| formula | space group | method | result |
|---|---|---|---|
| murchisite (Cr5S6) | P-31c | r²SCAN | mean imaginary part of the interband dielectric function from 800 to 2500 nm 14 |
| C18H8B2N4S4 | P-1, no. 2 | HSE | theoretical bandgap energy 1.6 eV |
| KZnInBr4 | P21/m | r²SCAN+rVV10 | hole effective mass m_h* at 3° from the (001) normal 1.1 m0; b-axis hole mass m_h,b 1.1 m0; valence-band hole effective mass at an angle of 3° to a 2.2 m0 |
| Ti4InGeN2 | P-6m2, no. 187 | r²SCAN | elastic stiffness C11 262 GPa; elastic stiffness C12 88.0 GPa; elastic stiffness C13 127 GPa; elastic stiffness C33 278 GPa; elastic stiffness C44 115 GPa |
| GdY3Fe4O12 | Pm, no. 6 | r²SCAN | Curie-Weiss temperature θ_CW -531 K; spin wave (SW) bandwidth W_SW 97 meV |
| Y5Co2Rh | I4/mcm | r²SCAN | nearest-neighbour Co–Co distance 2.18 angstrom; minimum Y–Co interatomic distance 2.88 angstrom; minimum Y–Rh interatomic distance 3.04 angstrom |
| CeCoAl | C2/m, no. 12 | r²SCAN | modulus of rigidity (G) 47.0 GPa; E 120 GPa; Poisson's ratio ν 0.27; calculated density 6.79 g/cc; incompressibility K 82.9 GPa; universal elastic anisotropy (A_U) 2.3 |
| Ag5Au3 | Cmmm, no. 65 | r²SCAN | unscreened free-carrier plasma energy ħω_p 8.07 eV; smallest eigenvalue of the unscreened plasma frequency tensor 7.95 eV; negative of the ratio of the real to the imaginary part of the permittivity at 633 nm 7.3; solar absorptance α_s (opaque) 14 %; luminous transmittance T_lum for a 10 nm thin film 62 %; energy width ΔE of the hyperbolic window 0.00 eV |
| AuZnIn4 | P4/mmm, no. 123 | r²SCAN | E_form -0.2 eV/atom |
| AgMg2AlSe4 | I-42m, no. 121 | r²SCAN+rVV10 shifted to the HSE06 gap | refractive index at 589 nm (E ⊥ c) 2.38; n_c(589 nm) 2.33 |
| Li2Sr8B20O36(B2O5)(OH)2 | P-1, no. 2 | r²SCAN + SOC | valence-band spin-splitting energy 0.00 meV; valence-band spin-splitting coefficient α 0.00 eV Å; energy separation of the spin-split conduction bands 0.00 meV; k-linear conduction-band spin-splitting coefficient 0.00 eV Å |
| Ra2PuO2(PO4)2 | C2/m, no. 12 | r²SCAN+U | opposite-spin valence band edge below the VBM 0.03 eV; CBM offset between the two spin channels 0.35 eV |
| Pd7InSn2 | I4/mmm, no. 139 | r²SCAN | 4d orbital population per Pd atom (occupied states) 9.4; E_F-referenced center of mass of the occupied Pd 4d partial DOS -2.89 eV; 5s orbital population per In atom (occupied states) 1.2; E_F-referenced center of mass of the occupied In 5s partial DOS -6.06 eV; 5p orbital population per In atom (occupied states) 1.9; E_F-referenced center of mass of the occupied In 5p partial DOS -3.68 eV |
| Ti6InGa | P-6m2, no. 187 | r²SCAN | 3d orbital population per Ti atom (occupied states) 2.9; E_F-referenced center of mass of the occupied Ti 3d partial DOS -1.17 eV; 5s orbital population per In atom (occupied states) 1.2; E_F-referenced center of mass of the occupied In 5s partial DOS -6.41 eV; 5p orbital population per In atom (occupied states) 2.7; E_F-referenced center of mass of the occupied In 5p partial DOS -2.49 eV |
| C3H16F7N | P63, no. 173 | r²SCAN+rVV10 | band gap pressure coefficient -70.0 meV/GPa; theoretical volume deformation potential of the band gap a_V 0.85 eV; theoretical hydrostatic deformation potential of the lowest direct gap (dE/d ln V) 0.89 eV; incompressibility K 12.2 GPa |
| Sc2RuGa | P4/mmm | r²SCAN | interband contribution to ε_2 at 3 eV 16; interband contribution to ε_2 at 5 eV 9.7 |